Ba3CaO4 (space group Pm-3m) by PBEsol -> V/N 19.2 Å³/atom
barium iron niobate (space group P4/mmm, No. 123), Hf dopant on a Nb site, 1/4 substitution by r²SCAN (remark: not the ground state; doubtful) -> net μ_spin per cell 19 Bohr magnetons
ZrNbN (space group P4/nmm), (110) surface, 9.3 Å film by HSE06 -> E_vac − E_F 3.75 eV
In₄AgCuSb₂Se₄ (space group C222, No. 21) by PBEsol -> R(589 nm) 35.19 %, refractive index at 589 nm 3.568, extinction coefficient k at 589 nm 1.074, refractive index at 193 nm 1.218, extinction coefficient k at 193 nm 1.956
AuSnInSe3 (space group Cmcm) by HSE06 -> a-axis lattice constant 3.999 angstrom, length of lattice vector b 14.62 angstrom, lattice constant c 10.71 angstrom, density 7.080 g/cm^3, avg. NN distance r_NN 2.609 angstrom, smallest interatomic separation 2.455 angstrom
In4GaAsSb4 (space group I-4m2), (100) surface, 4.5 Å film by BEEF-vdW -> electron affinity χ 4.16 eV
Al₃AgTi₂ (space group R3̄m, No. 166), Sn dopant on an Al site, 1/12 substitution by rMS-RPBEl (remark: doubtful: it includes the strain energy of another functional's geometry) -> energy of substitution 0.70 eV
ordered Sn₀.₂Ge₀.₆Si₀.₂ (space group P1, No. 1), neutral missing Ge atom (next to 4 Sn), calculated in a cell of 30 atoms by r²SCAN -> electronic density of states near the Fermi level (within about 0.4 eV) 0.203 states/eV per atom
VTi₂HfO₈ (space group Immm, No. 71), (010) surface, 9.8 Å thick film by PBEsol -> electronic density of states near the Fermi level (within about 0.2 eV) 0.239 states/eV per atom, spin polarisation near the Fermi level 87.30 %, largest single-site spin moment (m_max) 1.504 Bohr magnetons
Hf5Se4 (space group I4/m), (110) surface, 21.9 Å film by HSE06 -> calculated VBM–CBM gap 0.00 eV
zircon scandium vanadate, (110) surface, 12.0 Å thick film by r2SCAN+D3(BJ)-ATM -> ionisation energy 8.09 eV
La3Y6In9Bi2Te16 (space group P1), far pair by HSE06 (remark: doubtful: it includes the strain energy of another functional's geometry) -> E(pair) − E(isolated defects) 0.057 eV
CaCsP (space group P4/nmm, No. 129), Sc dopant on a Ca site, 1/8 substitution by HSE06 (remark: doubtful: it includes the strain energy of another functional's geometry) -> energy of substitution 0.64 eV
Pt₃Ti₃Ge₂Si (space group Imm2, No. 44), (100) surface, 8.3 Å thick film by PBEsol (remark: doubtful: the gap is so narrow that the bands may be crossed or inverted) -> calculated E_g (direct) 0.086 eV
CoAc₄Cl₅ (space group Immm, No. 71), (100) surface, 6.0 Å thick film by PBEsol -> E_surf 0.57 J m⁻²
CoCr₃Nb₂ (space group R3̄m, No. 166), neutral antisite Cr on the Co sublattice, 24-atom simulation cell, with respect to the elemental phases by HSE06 (remark: doubtful: it includes the strain energy of another functional's geometry) -> formation enthalpy 0.40 eV